Computed values

## V2Pt9Au (P4/mmm)
r²SCAN results
DOS at E<sub>F</sub>: 0.92 per eV per atom

## orthorhombic SrCuCrTe<sub>3</sub> (Cmcm, no. 63)
r2SCAN+rVV10 results
DOS at E<sub>F</sub>: 0.17 per eV per atom

## ErRu₂Si₂ (I4/mmm, No. 139)
r²SCAN results
DOS at E<sub>F</sub>: 0.42 per eV per atom

## MnPd4Sb (C2/m)
r²SCAN results
DOS at E<sub>F</sub>: 0.44 per eV per atom

## Hf6RhGa2 (P-62m)
r²SCAN results
DOS at E<sub>F</sub>: 0.97 per eV per atom

## monoclinic Sr<sub>3</sub>Au<sub>4</sub>Sb<sub>2</sub> (C2/m, no. 12)
r2SCAN+rVV10 results
DOS at E<sub>F</sub>: 0.23 per eV per atom

## tetragonal Sr<sub>2</sub>Au<sub>4</sub>GaSi<sub>3</sub> (P-4m2, no. 115)
r²SCAN results
DOS at E<sub>F</sub>: 0.37 per eV per atom

## Y8GaGe5 (I-4)
r²SCAN results
DOS at E<sub>F</sub>: 0.52 per eV per atom

## monoclinic Zr<sub>2</sub>TaC<sub>2</sub> (C2/c, no. 15)
r²SCAN results
DOS at E<sub>F</sub>: 0.32 per eV per atom

## rhombohedral LiV<sub>3</sub>I<sub>8</sub> (R-3m, no. 166)
r2SCAN+U+rVV10 results
DOS at E<sub>F</sub>: 0.49 per eV per atom

## trigonal PdAg<sub>6</sub>Zn<sub>10</sub> (P-31m, no. 162)
r²SCAN results
DOS at E<sub>F</sub>: 0.23 per eV per atom

## tetragonal Nb<sub>2</sub>Pt<sub>9</sub>Al (P4/mmm, no. 123)
r²SCAN results
DOS at E<sub>F</sub>: 0.63 per eV per atom

## ScMoAl (Imma)
r²SCAN results
DOS at E<sub>F</sub>: 0.69 per eV per atom

## tetragonal Pd<sub>17</sub>In<sub>4</sub>Se<sub>4</sub> (I4/m, no. 87)
r²SCAN results
DOS at E<sub>F</sub>: 0.48 per eV per atom

## tetragonal La<sub>2</sub>FeCuC (P4/mmm, no. 123)
r²SCAN results
DOS at E<sub>F</sub>: 0.58 per eV per atom

## orthorhombic Ca<sub>2</sub>Pd<sub>2</sub>Ge<sub>3</sub> (Cmcm, no. 63)
r²SCAN results
DOS at E<sub>F</sub>: 0.30 per eV per atom

## hexagonal TaRu<sub>7</sub> (P-6m2, no. 187)
r²SCAN results
DOS at E<sub>F</sub>: 1.02 per eV per atom

## tetragonal Sr<sub>2</sub>Pt<sub>4</sub>ZnGa<sub>3</sub> (P-4m2, no. 115)
r²SCAN results
DOS at E<sub>F</sub>: 0.48 per eV per atom

## tetragonal BaScSn (P4/nmm, no. 129)
r²SCAN results
DOS at E<sub>F</sub>: 0.21 per eV per atom

## FePd5Cu6 (Immm)
r²SCAN results
DOS at E<sub>F</sub>: 0.50 per eV per atom

## tetragonal V<sub>3</sub>PdPt<sub>12</sub> (P4/mmm, no. 123)
r²SCAN results
DOS at E<sub>F</sub>: 1.00 per eV per atom

## tetragonal Nb<sub>6</sub>RhPd (I4/mmm, no. 139)
r²SCAN results
DOS at E<sub>F</sub>: 1.04 per eV per atom

## HfPd5Si (P4/mmm)
r²SCAN results
DOS at E<sub>F</sub>: 0.20 per eV per atom

## hexagonal ScMnC<sub>2</sub> (P6<sub>3</sub>/mmc, no. 194)
r²SCAN results
DOS at E<sub>F</sub>: 0.28 per eV per atom

## triclinic Ba<sub>8</sub>Pd<sub>2</sub>As (P-1, no. 2)
r2SCAN+rVV10 results
DOS at E<sub>F</sub>: 0.56 per eV per atom

## monoclinic Y<sub>5</sub>SbTe<sub>5</sub> (C2/m, no. 12)
r2SCAN+rVV10 results
DOS at E<sub>F</sub>: 0.32 per eV per atom

## cubic V<sub>6</sub>PtSn (Pm-3, no. 200)
r²SCAN results
DOS at E<sub>F</sub>: 1.03 per eV per atom

## trigonal ordered Hf<sub>0.25</sub>Ti<sub>0.75</sub>As (P3m1, no. 156)
r²SCAN results
DOS at E<sub>F</sub>: 0.43 per eV per atom

## La2IrPd3Al4 (P-4m2)
r²SCAN results
DOS at E<sub>F</sub>: 0.71 per eV per atom

## ScZrRuAl (P4mm)
r²SCAN results
DOS at E<sub>F</sub>: 0.26 per eV per atom

## monoclinic La<sub>5</sub>RuAg (C2/c, no. 15)
r²SCAN results
DOS at E<sub>F</sub>: 0.91 per eV per atom

## orthorhombic BaPt<sub>3</sub>GeP (Cmcm, no. 63)
r²SCAN results
DOS at E<sub>F</sub>: 0.35 per eV per atom